Calculated properties

Within HSE06 hybrid DFT, the (10-10) face of TaAgS2 (space group P63/mmc) (8.5 Å film) is found to have a work function φ of 4.31 eV.
Within N12-SX, the (10-11) face of strontia (space group P63/mmc) (9.0 Å film) is found to have an electron affinity (EA) of 2.06 eV. As measured, SrO (Fm-3m) has an electron affinity of 1 eV.
Hg5Zn2Se2Te5 (space group Cm) was studied in HSE06 hybrid DFT, where its calculated gap between the highest occupied and lowest unoccupied levels equals 0.120 eV.
Within PET-OMAD-S (machine-learned potential), Sn2Cd2PbSeTe4 (space group Cmmm) is found to have a formation energy per atom of -0.31 eV per atom.
Within HSE06 hybrid DFT, Ag substituting for Cu in Sc5Fe2Cu (space group Fmmm) (1 in 4) is found to have a ΔE_sub of -0.55 eV.
The (010) face of BeCdSe2 (space group Pmc21) (20.9 Å film) was studied in r2SCAN meta-GGA, where its E_surf equals 0.45 J m-2.
Within DFT-LDA, CaZnO2 (space group Pnma) (remark: doubtful) is found to have a direction-averaged hole mass mh (harmonic mean) of 1.345 mₑ.
Within SevenNet-0 (machine-learned potential), a neutral As interstitial in HfAsO4F (space group C2/m) (28-atom cell, from the pure elements) is found to have a defect formation energy of 1.13 eV.
A neutral Te vacancy in ScAgTe2 (space group P-421m) (32-atom cell) was studied in RS-DDH, where its calculated largest energy gap near the Fermi level equals 0.909 eV and its calculated gap between the highest occupied and lowest unoccupied levels equals 0.909 eV.
A Sb-for-Ti substitution (site 3 of 3) in PbTi3O7 (space group P21/m) (1 in 12) was studied in r2SCAN meta-GGA, where its ΔE_sub equals 6.90 eV.
lakargiite (calcium zirconium oxide) was studied in r2SCAN meta-GGA, where its mass density equals 4.595 g/cm³, its nearest-neighbor distance averaged over all atoms equals 2.147 Å, its unit-cell parameter a equals 5.780 Å, its lattice constant b equals 8.022 Å, its cell parameter along the c axis equals 5.589 Å and its mean Ca–neighbor distance (8 nearest neighbors) equals 2.569 Å. Experiment gives it a density of 4.621 g/cm³ (perovskite type, X-ray cell volume) and a = 4.02 Å (perovskite, pseudocubic cell, on the paper's own axes).
Within r2SCAN meta-GGA, a Pd-for-Ag substitution (next to 10 Ag and 2 As) in Ag8As (space group I4/mmm) (1 in 24) is found to have a unit-cell parameter a of 8.714 Å, a cell parameter along the c axis of 4.118 Å, an average nearest-neighbor distance at the 12-coordinate dopant site of 2.879 Å and a relative variation of the volume per atom of -0.568 %.
Within DFT-LDA, In4AlSb5 (space group I-4m2) (remark: doubtful: it includes the strain energy of another functional's geometry) is found to have a formation energy per atom of -0.11 eV per atom.
MgCd2ZnO4 (space group Cmmm) was studied in r2SCAN meta-GGA (remark: doubtful: it includes the strain energy of another functional's geometry), where its mixing enthalpy with respect to Cmmm Cd3ZnO4 and Cmmm Mg3ZnO4 equals 92.54 meV per atom.
FeCo3Sn4 (space group Im-3m) was studied in OFR2, where its density of states N(E) averaged over approximately EF ± 0.4 eV equals 0.441 states/eV per atom, its spin polarization near EF equals -10.33 % and its largest atomic spin magnetic moment equals 1.515 Bohr magnetons.
The (101) face of Fe5Pt3Pd2 (space group P4/mmm) (10.6 Å film) was studied in MGGAC, where its work function φ equals 4.47 eV.